With r2SCAN, we obtain for a Li–Si defect pair (LiGa–SiGa) in gallium(III) nitride (charge 0, Cs symmetry, local vibrational mode: the 9th highest of 11, in a phonon gap) (remark: its lab check passed, but had no case like this) a harmonic vibrational wavenumber of 400 cm-1 and a wavenumber ν̃ in the harmonic approximation (Si-30 replacing Si-28 on the defect's Si site) of 394 cm-1.
With r2SCAN, we obtain for H in an interstitial position (H_i) in θ-aluminium oxide (C2/m, no. 12) (charge +1, Cs symmetry, local vibrational mode: the 2nd highest of 2, a bend or wag of H across its bond to O) a harmonic vibrational wavenumber of 1074 cm-1 and a harmonic vibrational frequency with ¹⁸O substituted for ¹⁶O at an O site 0.97 Å from the defect H atom of 1071 cm-1.
Calculations on the band of the rock of NH2 bonded to Hf and Si (mixed with the twist of NH2 bonded to Hf and Si; one mode per cell) at the reacting site after the step N-H* + HfI4 → N-HfI3* + HI on (0001) surface of β-Si3N4 bearing 6.0 NH2 and 6.0 NH per square nanometer (simulation cell of 1.5 nm²) with rev-vdW-DF2 (remark: such values missed their lab check in r2SCAN+rVV10; the product may have lower forms; less sure, as it couples to atoms that were held) yield an ω_harm of 685 cm-1.
With PBEsol, we obtain for the band of the skeletal bend at Si bonded to three C and three Ru (mixed with the symmetric Ru-Si stretch of Si bonded to three C and three Ru; Ru-C stretch of CH3 bonded to Ru and Si; one mode per cell) at the reacting site after the step SiHMe3 → SiMe3* + H* on Ru(0001) (clean) (simulation cell of 1.0 nm²) (remark: such values missed their lab check in r2SCAN+rVV10; the product may have lower forms) an ω_harm of 333 cm-1.
With PBEsol, we obtain for the band of the rock of CH3 bonded to O (mixed with the O-C stretch of CH3 bonded to O; 7 modes per cell) at the reacting site after the step Si-H* + Hf(OMe)4 → Si-Hf(OMe)3* + MeOH on dimerized Si(100) slab (2×1 reconstruction, one terminal H per dimer atom) (simulation cell of 1.2 nm²) (remark: the product may have lower forms) an intensity-weighted ⟨ν̃_harm⟩ of 1144 cm-1.
Calculations on the band of the bend of CH bonded to two C and Ru (mixed with the C-C stretch of CH bonded to two C and Ru; the 3rd highest in wavenumber of 5 such; 2 modes per cell) at the reacting site before the step O-Ru(C5H5)* + H2O → O-Ru(OH)* + CpH (earlier: RuCp2 binds at O-H and loses Cp as CpH) on α-cristobalite SiO2(101) with 4.9 single silanols per nm² (1.6 nm² cell) with PBEsol (remark: such values missed their lab check in r2SCAN+rVV10) yield an intensity-weighted ⟨ν̃_harm⟩ of 1022 cm-1.
With r2SCAN, we obtain for a C–H defect pair (C_O–H_i) in o-hafnium dioxide (Pca2_1, no. 29) (charge +3, at a 3-fold site of O, C1 symmetry, local vibrational mode: the 2nd highest of 5, a bend or wag of H across its bond to C) a harmonic vibrational wavenumber of 1366 cm-1, a harmonic frequency with the defect's H replaced by D of 1004 cm-1 and a harmonic LVM frequency (defect carbon as ¹³C instead of ¹²C) of 1364 cm-1.
With RPBE at r2SCAN's lattice, we obtain for H in an interstitial position (H_i) in gallium(III) phosphide (charge +1, C3v symmetry, local vibrational mode: the 2nd highest of 4, 2-fold degenerate) a harmonic wavenumber for a supercell of 64 lattice sites with single-k-point sampling of 432 cm-1.
Calculations on the band of the bend of NH bonded to C and two W (mixed with the bend of CH bonded to two C and W; the lower in wavenumber of 2 such; 2 modes per cell) at the reacting site after the step aniline → NHPh* + H* (aniline dissociates at a bond to H) on W(110) (clean) (simulation cell of 1.1 nm²) with r2SCAN+rVV10 (remark: such values missed their lab check in r2SCAN+rVV10; the product may have lower forms) yield an intensity-weighted ⟨ν̃_harm⟩ of 627 cm-1.
With PBEsol, we obtain for the band of the Hf-N stretch of N bonded to two C, Ge and Hf (mixed with the skeletal bend at N bonded to two C, Ge and Hf; skeletal bend at Ge bonded to three Ge and N; one mode per cell) at the reacting site after the step Hf(NMe2)4 → Hf(NMe2)3* + NMe2* on p(2×2) asymmetric-dimer phase of bare Ge(100) (simulation cell of 1.3 nm²) (remark: another conformer than in r2SCAN+rVV10; the product may have lower forms) an ω_harm of 466 cm-1.
With HSE06 at r2SCAN's lattice, we obtain for a Sc–O defect pair (Sc_Si–O_i) in 4H-carborundum (4H polytype, charge -1, Cs symmetry, local vibrational mode: the highest of 3, an asymmetric C-O-Si stretch) a harmonic vibrational wavenumber of 1257 cm-1.
Calculations on a gain peak (mostly the umbrella of CH3 bonded to Pt) in the infrared difference spectrum (after less before, reacting groups only, field normal to the surface, 20 cm-1 line width) of the step Pt(MeCp)Me3 → Pt(MeCp)Me2* + Me* on Ir(111) (clean) (simulation cell of 1.0 nm²) with r2SCAN+rVV10 (remark: such values missed their lab check in r2SCAN+rVV10; other bonds also changed, which the equation doesn't show; the product may have lower forms) yield an ω_harm of 1215 cm-1.